PET-OMat-S+D3(BJ) (machine-learned potential) run on AlScPAs [Cm] finished: formation energy per atom = -0.72 eV atom⁻¹
TM run on La2CuIrAs2O2 [P-4m2], -4.5% biaxial strain in the (001) plane finished: N(E) within ~0.2 eV of EF = 0.515 states/eV per atom
GGA-PBEsol run on Ti₂ZrBa₃O₉ [Pmm2], +3% biaxial strain parallel to (010) finished: atomic volume = 14.0 A^3/atom
PBEsol+D3(BJ) run on Sr₆CSCl₆ [P4/mmm] (remark: doubtful: it includes the strain energy of another functional's geometry) finished: formation energy per atom = -1.94 eV atom⁻¹